Computed values

Q: What does DFT-LDA give for a (001) superlattice of perovskite SrTiO3 and CaTiO3 (1 and 3 cation planes in turn, stress-free) (remark: not checked against measurements)?
A: The energy of formation from the perovskites, 0.25 SrTiO3 + 0.75 CaTiO3 is 40.5 meV per formula unit.